r2SCAN+rVV10 predicts that one Co atom on free-standing graphene with a 555-777 divacancy (where it lands, in a periodic sheet of 70 atoms) has a work function Φ from the vacuum level on the atom's side of 4.19 eV.
r2SCAN-D4//rev-vdW-DF2 predicts that solid Co(C12H13)2 (C12H13 has SMILES Cc1cc2c(C)ccc(C)[c-]2c1) (molecular crystal, space group P-1, 1 formula unit per primitive cell) (remark: the same calculation in rev-vdW-DF2 missed its lab check on differences between like compounds) has a vibrationless sublimation energy Δ_subE at 0 K of 113.7 kJ mol⁻¹, a Δ_subH at 298 K (approximated by static Δ_subE − 2RT) of 108.8 kJ mol⁻¹ and a D4 dispersion contribution to the static sublimation energy of 79.4 kJ mol⁻¹.
r2SCAN+rVV10//rev-vdW-DF2 gives the reaction Co(acac)* → Co* + acac* on Co/Si-terminated CoSi(100) (acac: acetylacetonate) (remark: this method puts whole depositions too far uphill; the energy of spin polarization is rev-vdW-DF2's; the slab's lower magnetic state isn't used) a ΔE_rxn (species adsorbed separately) of 0.59 eV.
r²SCAN gives a-In-Si-O (In:Si = 5:1) containing an H_i defect (charge -1, as a hydroxyl whose O is bonded to In at 2.12 Å, In at 2.23 Å, In at 2.25 Å, with the next O 1.41 Å from H) (remark: a learned potential made the glass; this method's wavenumbers just missed their lab check) a ν_O-H (harmonic) of 2207 1/cm, a R_O-H of 1.045 Å and a H Bader charge of 0.64 e.
r²SCAN predicts that P diffusing interstitially in hexagonal Ru (space group P63/mmc, No. 194) (remark: not checked against measurements; the small cell strains the interstitial, raising its energy; the small cell strains the saddle, raising its energy) has a [001] migration barrier ΔE_mig without zero-point vibrational energy (ZPVE) of 0.93 eV and a zero-point-corrected activation energy for migration in the [001] direction of 0.92 eV.
scalar-relativistic LDA gives an isolated pair of neutral Zn and Sn atoms (lowest electronic state found, relative to the separate atoms) (remark: not checked against measurements) a two-body interaction energy at 0.7 Å separation of 690.9 eV, a two-body interaction energy at 0.8 Å separation of 424.7 eV, a two-body interaction energy at 0.9 Å separation of 267.0 eV, a two-body interaction energy at 1 Å separation of 166.2 eV, a two-body interaction energy at 1.1 Å separation of 103.2 eV and a two-body interaction energy at 1.2 Å separation of 64.69 eV.
ωB97M-V/SMD//B3LYP-D4 predicts that the wet-chemical oxidation of the Ge-Si bond in native-oxide-capped SiGe (Ge(OSiH3)(SiH3)2-SiH3 cluster) by aqueous H2O2 (3 further explicit waters, etchant at 1 mol/L, multistep oxidation) (remark: this method missed its lab check; ωB97M-V's barriers for Ge and SiGe are far above those from measured etch rates) has an overall free-energy barrier ΔG‡ (25 °C, largest climb from the reactants or any earlier minimum) of 100.6 kJ mol⁻¹, a log10 of the Eyring rate constant per bond (s⁻¹) at 25 °C and 1 M etchant of -4.8 and an Eyring log(k2/M⁻¹ s⁻¹) per bond at 25 °C and infinite dilution of -4.8.
LAK on r2SCAN geometries predicts that a Ga atom (bonded to 4 O; 3.04 Å from the defect) at interstitial H (charge +1; as a hydroxyl; nearest metals Ga at 2.5 Å, Zn at 2.5 Å, Zn at 2.5 Å, Zn at 2.6 Å and Ga at 3.0 Å) in amorphous InGaZnO4 (remark: such values missed their lab check; a learned potential made the glass) has a C_Q (e²qQ/h) of ⁷¹Ga of 20.7 MHz.
RPBE on r2SCAN+rVV10 geometries predicts that lone nickel atom on a free-standing one-layer 1H-WSe2 membrane with one vacant Se column (two Se atoms missing) (remark: the same calculation in r2SCAN+rVV10 missed its lab check) has a maximum binding energy over all sites, relative to the free atom (positive = bound) of 3.35 eV, a transition-state energy for penetration relative to the free atom of -1.20 eV, an energy relative to an adatom on the pristine sheet at its deepest site of -1.34 eV and an energy relative to an adatom on the pristine sheet at the transition state for passing through of 0.81 eV.
PBEsol ΔSCF on r2SCAN+rVV10 geometries gives an F atom (bonded to Al of the surface) of reacted SF4 (split into F2OS (with O from the slab, with no bond to the surface), HF (with H from the slab, with no bond to the surface) and F (on Al)) on a-Al2O3 (7.2 OH/nm²) (coverage 0.90 per nm²) (remark: not checked against measurements; one small patch, and a learned potential made the glass; the surface is metastable, as it has a lower form; other products may be lower) a F 1s binding energy shift relative to the average over inequivalent F atoms bonded to S in gas-phase SF4 of -3.93 eV.
RPBE on rescaled r2SCAN geometries gives a freestanding 1.04-nm-thick (100)-oriented thin film of cubic Al1 Ru1 (space group Pm-3m, No. 221) (7 atomic layers, both faces Al-terminated, with 5.6 H atoms/nm² adsorbed in an ordered layer on the top face) (remark: not checked against measurements) a [E(slab + n H) − E(slab) − (n/2) E(H2)]/n without ZPE of 0.01 eV.
LAK on r2SCAN geometries predicts that an O atom (bonded to 2 In and 1 Ga; to 3 In and 1 Zn without the defect; 2.42 Å from the defect) at an O vacancy (charge +2; the missing O was bonded to 2 In and 2 Ga; nearest metals In at 2.2 Å, Ga at 2.2 Å, Ga at 2.3 Å, In at 2.4 Å and In at 3.0 Å) in a-In–Ga–Zn–O with cation ratio In:Ga:Zn = 3:2:1 (remark: such values missed their lab check; a learned potential made the glass; includes a lasting rearrangement of the glass) has a ¹⁷O quadrupole coupling constant (C_Q) of 4.54 MHz.